First-principles data

| Formula | Space group | System | Method | Remark | Result |
|---|---|---|---|---|---|
| CeLaO5Ti | P21/m, No. 11 | - | hybrid DFT (HSE06) | - | theoretical smallest valence-to-conduction band separation at the same k-point 2.28 eV |
| Co11Ir2 | R-3m, No. 166 | - | DFT (r2SCAN) | - | density 11.35 g/cm³; cohesive energy 5.04 eV per atom; Fermi-level density of states 0.72 per eV per atom |
| Gd3HfKMgO8 | P-421m, No. 113 | - | DFT (r2SCAN) | - | elastic shear modulus 55 GPa; Young's modulus 143 GPa |
| Sc2TeSe | R-3m | - | DFT (r2SCAN) | - | elastic shear modulus 37 GPa; Young's modulus 95 GPa |
| NSr3Te | Pm-3m, No. 221 | - | DFT (PBEsol) | - | density 4.94 g/cm³; energy relative to competing phases 111 meV/atom; Fermi-level density of states 0.42 per eV per atom |
| AcNbO4 | I41/a | - | DFT (r2SCAN) | - | Wulff-averaged surface energy 0.93 J m-2; fractional area of the dominant set of symmetry-equivalent faces on the Wulff polyhedron 34 %; equilibrium crystal shape (ECS) flatness 1.3; elongation of the equilibrium crystal shape 1; sphericity of the equilibrium crystal shape 0.93; 5 nm particle formation energy -3.319 eV per atom |
| CuGa3Ir | P3m1, No. 156 | helium interstitial defect (He_i) | DFT (r2SCAN) | in a cell of 15 atoms | binding energy of an extra helium atom to the host lattice -0.92 eV; lattice volume expansion due to a single helium interstitial 3.4 Å3 |
| Be2S3Zn | Cmc21, No. 36 | - | hybrid DFT (HSE06) | - | theoretical electronic band gap 4.75 eV |
| (101)-oriented AlCo2Ta surface | P4/mmm, No. 123 | - | DFT (r2SCAN) | - | work function Φ 4.04 eV |
| tetragonal WO3 | P4/ncc | element: O, u: W 0 | r²SCAN+U with 0 eV on W | - | surface oxygen vacancy formation energy 4.43 eV |
| Al2Ru4SnZn | P4/mmm, No. 123 | - | r²SCAN+rVV10 | - | heat of formation -0.34 eV per atom |
| (110)-oriented Cd2CuInSe4 surface | Cm, No. 8 | - | r²SCAN+rVV10 | - | E_surf 0.50 J m-2 |
| (110)-oriented Al3HNa4O12Si3 surface | P-43n, No. 218 | - | DFT (r2SCAN) | may be polar | E_surf 1.25 J m-2 |
| Ag2CuS4Sb | I-42m, No. 121 | hydrogen interstitial defect (H_i) | r²SCAN, against HSE06's band edges | - | donor transition level below the conduction band minimum 0.25 eV; deepest defect level measured from the nearest band edge 0.25 eV; acceptor ionization energy 0.44 eV; formation energy of H_i⁺ at the VBM 0.59 eV |
| PtHg2 | P4/mmm | (100) surface | DFT (r2SCAN) | on (100), nearest to Pt | E_a(H2S* dissociation, r2SCAN) 0.22 eV; r2SCAN saddle-point energy for H2S dissociation -0.05 eV; final-state energy for H2S dissociation onto adjacent sites (r2SCAN) -0.51 eV |
| (120)-oriented Cs2O4W surface | Fmm2, No. 42 | - | r²SCAN+rVV10 | perhaps lowered by a distortion | E_surf 0.27 J m-2 |